Calculated properties

Pd₃PtTe₈ in C2/m by HSE06 hybrid DFT => calculated band gap with SOC 0.00 eV
Ba₂CuAuN in P2₁/m by HSE06 hybrid DFT => calculated band gap with SOC 0.00 eV
CaSc₂Pt₂ in I4/mmm by r2SCAN meta-GGA => calculated band gap with SOC 0.00 eV
CsPu2F6 in C2/m by r2SCAN meta-GGA => calculated band gap with SOC 0.00 eV
Pt₂SbSe₃ in P3̄m1 by HSE06 hybrid DFT => calculated band gap with SOC 0.00 eV
SrIr₂As₂ in I4/mmm by r2SCAN meta-GGA => calculated band gap with SOC 0.00 eV
Nb₂WTe₄Se₂ in R3m by r²SCAN+rVV10 => calculated band gap with SOC 0.00 eV
Ni2PtSi in Fmmm by HSE06 hybrid DFT => calculated band gap with SOC 0.00 eV
Y₂NiIrB₂N₂ in P4̄m2 by r2SCAN meta-GGA => calculated band gap with SOC 0.00 eV
Ca₂Mg₃Ir₂ in C2/m by r2SCAN meta-GGA => calculated band gap with SOC 0.00 eV
DyTl3 in Pm-3m by r2SCAN meta-GGA (remark: 4f levels left out) => calculated band gap with SOC 0.00 eV
Y₄IrInGe₄ in C2/m by HSE06 hybrid DFT => calculated band gap with SOC 0.00 eV
CoPt4 in R-3m by r2SCAN meta-GGA => calculated band gap with SOC 0.00 eV
Zr6AuZn5 in Immm by r2SCAN meta-GGA => calculated band gap with SOC 0.00 eV
YbTc₂O₈ in P3̄m1 by r²SCAN+rVV10 => calculated band gap with SOC 0.00 eV
Y₃NiPt₂Pb₃ in P6̄2m by r2SCAN meta-GGA => calculated band gap with SOC 0.00 eV
TaAl in Cmcm by r2SCAN meta-GGA => calculated band gap with SOC 0.00 eV; vs observed: TaAl (phase not stated): band gap 0 eV (metallic, no gap)
KCuPuSe₂S in P2₁/m by r²SCAN+rVV10 => calculated band gap with SOC 0.00 eV
Pt₂AuZn₅ in I4/mmm by r2SCAN meta-GGA => calculated band gap with SOC 0.00 eV
Mg₄ZrPt₁₅ in P4/mmm by r2SCAN meta-GGA => calculated band gap with SOC 0.00 eV
Y₄GeTe₃ in I4/mmm by HSE06 hybrid DFT => calculated band gap with SOC 0.00 eV
In8GaSn5 in I-4 by r2SCAN meta-GGA => calculated band gap with SOC 0.00 eV
Au2Pb in Fd-3m by HSE06 hybrid DFT => calculated band gap with SOC 0.00 eV; vs observed: band gap 0 eV (a metal, no gap)
Ba₂MgZn₃Sn₄ in P4̄m2 by r2SCAN meta-GGA => calculated band gap with SOC 0.00 eV